Simulation summary

With HISS, we obtain for the (11-20) YNi₄GaAl₂ surface [R-3m, no. 166] (t_film = 4.0 Å) (remark: doubtful: it includes the strain energy of another functional's geometry) a surface energy of 1.76 J/m².
Calculations on a neutral vacant niobium site in CaTiNbIr₂ [I-4m2, no. 119] (25-atom cell, μi = μi(pure element)) with HSE06 (remark: doubtful: it includes the strain energy of another functional's geometry) yield a defect formation energy of 3.37 eV.
Calculations on Cr₂NiB₂ [P4/mbm, no. 127] with r2SCAN+rVV10 yield a density of states within about 0.4 eV of the Fermi level of 0.675 states/eV per atom.
With r2SCAN, we obtain for an aluminum-for-mercury substitution (site 1 of 2) in Hg₂Zn₃Te₅ [Cm, no. 8] (1 out of 6) a lattice constant a of 14.76 Å, a lattice constant b of 4.420 Å, a lattice constant c of 10.96 Å, a mean distance from the doped site to its 4 nearest neighbours of 2.663 Å and a change in volume per atom of -0.021 %.
Calculations on HfZrSn [P4/nmm, no. 129] with r2SCAN yield an energy of formation of -0.46 eV per atom.
Calculations on PbB₂Se₄ [I422, no. 97] with LDA yield a theoretical smallest direct gap of 1.714 eV.
With r2SCAN+D3(BJ), we obtain for a neutral Rh vacancy in LaRhPdGa2 [P4/nmm] (30-atom cell, from the pure elements) a defect formation energy of 1.86 eV.
With HSE06, we obtain for an indium-for-cadmium substitution (site 1 of 3) in Cd₃ZnSSe₃ [Pm, no. 6] (1 out of 12) a theoretical widest gap near the Fermi level of 1.427 eV and a theoretical gap between filled and empty levels of 0.000 eV.